Calculated properties

We ran r2SCAN molecular dynamics on one impact of a neutral 35 eV Ar atom on rearranged amorphous Si3N4 with NH2 and NH groups (incident along the normal, on a line that passes 1.12 Å from N 4.2 Å below the top and 0.41 Å from Si 5.2 Å below the top, slab at 0 K, depths below the host's highest atom, negative above it) (remark: one trajectory, not a mean; a learned potential made the glass) and found that its depth of the projectile (at 1 fs) is -1.05 Å, its depth of the projectile (at 6 fs) is -0.40 Å, its depth of the projectile (at 11 fs) is 0.25 Å, its depth of the projectile (at 16 fs) is 0.90 Å, its depth of the projectile (at 21.1 fs) is 1.55 Å and its depth of the projectile (at 26.2 fs) is 2.19 Å.